Calculated properties

Within HSE06, cubic Ba₂CeGeO₆ in Fm3̄m, no. 225 is found to have a HSE06 IIR of the most intense line of 4237 km/mol per formula unit, a ΣI_IR/V (all modes, HSE06) of 76.49 km/mol per Å³, a fraction of the total IR intensity in the strongest line (HSE06) of 39 % and a maximum phonon frequency ω_max at Γ (HSE06, no NAC) of 749 cm⁻¹.